In experiments on undoped Si (adamantine, Fd-3m), the band gap is 1.12 eV (300 K). We ran rSCAN on the neutral Si_i defect in Si (calculated in a cell of 54 atoms) and found that its computed largest spacing between adjacent energy levels near the Fermi level is 0.723 eV and its computed E_LUMO − E_HOMO is 0.000 eV. When the S_Br defect in Mg3F2Br4 [I4/mmm] (sublattice concentration 1/16) is calculated with PBEsol, the a-axis lattice constant is 7.699 Å, the lattice parameter c is 7.526 Å, the doped-site bond distance d_avg, averaged over the 3 nearest neighbours is 2.574 Å and the ΔV/V (per-atom volumes) is -0.867 %.